francium lanthanum sulfide FrLaS2 (R3m, no. 160) | DFT-HSE06 | calculated band gap 3.48 eV
RbSiON (Iba2, no. 45) | DFT-HSE06 | calculated band gap 5.02 eV
Hg3Ni2Te2Cl6 (P-3m1, no. 164) | DFT-PBE | calculated band gap 1.29 eV
Si7C4N4 (P3m1, no. 156) | DFT-HSE06 | calculated band gap 4.55 eV
K2MgSc2S5 (R3m), start: r²SCAN | GW (G₀W₀@r2SCAN) | calculated band gap 2.96 eV
Ca7Zr3Sb2O18 (P21/c) | DFT-HSE06 | calculated band gap 5.64 eV
LiBe(CO3)F (Cc) | DFT-HSE06 | calculated band gap 8.06 eV
Sr2Ag2C12Se3 (P1, no. 1) | DFT-HSE06 | calculated band gap 0.00 eV